We ran LAK on Br substituting for Se in a sheet of Sb2SeTe2 (under +0.75% of biaxial strain in its plane, 25% Br) (remark: doubtful: the moment doesn't fit the electron count, so bands are partly filled on this k-mesh) and found that its total spin moment per cell is 0.793 μB and its highest spin moment of any atom is 0.066 μB.
When a neutral Al monovacancy (V<sub>Al</sub>) (site 4 of 4) in trigonal InAl<sub>2</sub>N<sub>3</sub> (P3m1) (36-site supercell) is calculated with DFT (PBEsol) (remark: doubtful: the moment doesn't fit the electron count, so bands are partly filled on this k-mesh), the total spin moment per cell is 2.75 μB and the highest spin moment of any atom is 0.419 μB.
We ran r2SCAN meta-GGA on a Bi atom occupying a Se lattice site (Bi<sub>Se</sub>) (next to 3 Cd and 1 Zn) in trigonal ordered Cd<sub>0.5</sub>Zn<sub>0.5</sub>Se (P3m1) (1 of 16 replaced) (remark: doubtful: the moment doesn't fit the electron count, so bands are partly filled on this k-mesh) and found that its total spin moment per cell is 0.779 μB and its highest spin moment of any atom is 0.242 μB.
When a neutral H interstitial in rock-salt BaTe (Fm-3m) (32-atom cell) is calculated with DFT-LDA, the total spin moment per cell is 1 μB.
When a neutral Al vacancy (site 1 of 2) in Ga3AlN4 (Cm) (32-atom cell) is calculated with DFT (PBE), the total spin moment per cell is 3.001 μB and the highest spin moment of any atom is 0.489 μB.
When a Cl-on-Se substitution in S3 Se1 V1 W1 (P3m1, #156) (11.1% Cl substitution) is calculated with HSE03, the total spin moment per cell is 7.949 μB and the highest spin moment of any atom is 1.021 μB.
We ran rSCAN on a Ga atom occupying a Si lattice site (Ga<sub>Si</sub>) (site 2 of 2) in kyanite (Al<sub>2</sub>SiO<sub>5</sub>) (1 of 4 replaced) and found that its total spin moment per cell is 1 μB and its highest spin moment of any atom is 0.411 μB.
We ran PBE+D4 on Au substituting for Zn (site 2 of 3) in Cd2Hg3Zn3S8 (P3m1) (11.1% Au) (remark: doubtful: the moment doesn't fit the electron count, so bands are partly filled on this k-mesh) and found that its total spin moment per cell is 0.597 μB and its highest spin moment of any atom is 0.149 μB.
When Ag substituting for Sr in cubic SrF2 (Fm-3m) (1 in 8) is calculated with r2SCAN meta-GGA, the total spin moment per cell is 1 μB and the highest spin moment of any atom is 0.624 μB.
When substitutional O (O<sub>C</sub>) in orthorhombic C (Fmmm) (1 of 48 replaced) is calculated with DFT-LDA, the total spin moment per cell is 0.012 μB and the highest spin moment of any atom is 0.001 μB.
When a N atom occupying an O lattice site (N<sub>O</sub>) in PbSb2O6-type CaSb<sub>2</sub>O<sub>6</sub> (16.7% N doping) is calculated with WC, the total spin moment per cell is 1 μB and the highest spin moment of any atom is 0.305 μB.
When a neutral Ti-on-Mn antisite (Ti<sub>Mn</sub>) in ilmenite-type MnTiO<sub>3</sub> (40-site supercell) is calculated with DFT (PBEsol), the total spin moment per cell is 3 μB and the highest spin moment of any atom is 4.217 μB.
We ran PBE+D3(BJ) on an Al atom occupying a Sn lattice site (Al<sub>Sn</sub>) (site 2 of 2) in rhombohedral ordered Mg<sub>0.5</sub>Cd<sub>0.5</sub>SnO<sub>3</sub> (R3) (25% Al doping) and found that its total spin moment per cell is 1 μB and its highest spin moment of any atom is 0.079 μB.
When a neutral Zn monovacancy (V<sub>Zn</sub>) in trigonal BeZnO<sub>2</sub> (P3m1) (36-site supercell) is calculated with DFT (PBE) (remark: doubtful: the moment doesn't fit the electron count, so bands are partly filled on this k-mesh), the total spin moment per cell is 1.856 μB and the highest spin moment of any atom is 0.252 μB.
When an As atom occupying a S lattice site (As<sub>S</sub>) in tetragonal MgIn<sub>2</sub>S<sub>4</sub> (I4<sub>1</sub>/amd) (1 of 16 replaced) is calculated with SCAN (remark: doubtful), the total spin moment per cell is 0.333 μB and the highest spin moment of any atom is 0.103 μB.
We ran PBEsol0 on S substituting for I in Na3Cl2I (P-3m1) (1 in 4) (remark: doubtful) and found that its total spin moment per cell is 1 μB.